At the r²SCAN level, Ta₃S₂ (space group #39) shows a bulk modulus of 129 GPa.
At the rev-vdW-DF2 level, Ge₃As₂Te₆ (space group #12) shows an average volume per atom of 27.6 Å³/atom.
According to r²SCAN+U, ZnNi₂SeO₆ (space group #8) has a total magnetic moment per atom of 0.00 μB per atom.
At the r²SCAN+rVV10 level, ZnIn₂NF₅ (space group #31) shows a m*_DOS,e of 0.31 mₑ, a DOS effective mass m_d* for holes of 6.48 mₑ, a smallest vertical gap to the next band up among states near the conduction band edge of 1.99 eV, a minimum directional electron effective mass of 0.31 mₑ, a heaviest principal electron mass of 0.32 mₑ and an energy separation between the CBM and the opposite-spin conduction band edge of 0.00 eV.
At the isotropic Eliashberg theory in r²SCAN level, Sc4Nb5C4N5 (space group P-3m1) (spin-orbit: if heavy) shows a superconducting critical temperature T_c from the isotropic Eliashberg equations of 13.4 K.
According to r²SCAN, CsBa2GeO4F (space group I4/mcm) has a static dielectric constant κ of 12.7.
According to r²SCAN, Ga₄GeAs₃ (space group #121) has a total magnetic moment per atom of 0.00 μB per atom.
At the r²SCAN+U level, CuPd₄O₅ (space group #66) (temperature: 300) (remark: without scattering by electrons or spins; metallic, and in good metals electrons carry most of the heat; the lattice part leaves out scattering by electrons, so may be too high) shows a phonon thermal conductivity κ_ph in the direction where it is highest, from the Boltzmann equation with r2SCAN+U at 300 K of 60.48 W m⁻¹ K⁻¹, an average κ_L at 300 K without isotope scattering (r2SCAN+U, phonon BTE) of 59.31 W m⁻¹ K⁻¹, an a-axis lattice thermal conductivity κ_lat at 300 K (r2SCAN+U, phonon BTE) of 60.48 W m⁻¹ K⁻¹, a lattice thermal conductivity along the b axis at 300 K (BTE, r2SCAN+U) of 42.99 W m⁻¹ K⁻¹ and a phonon thermal conductivity in the c direction at 300 K from the BTE with r2SCAN+U force constants of 59.44 W m⁻¹ K⁻¹.
At the r²SCAN+rVV10 level, Er11Ga2Si10 (space group Immm) shows a bulk modulus of 100 GPa.
According to r²SCAN, the Mn₅Sc₂S₈ (001) surface (space group #119) has a surface energy per unit area of 0.54 J m-2.
At the a learned potential, in random cells that it relaxed and DFT didn't level, NaPb₂Mn₂V₃O₁₂ (space group #142) (pair: Na Pb) shows a chemical ordering energy from an ML potential on its own optimized structures, without DFT reoptimization of -1 meV per atom.
At the r²SCAN+rVV10, from the optical spectrum level, Ge₃Te₂S₆ (space group #66) shows an intraband plasma frequency of 3.75 eV.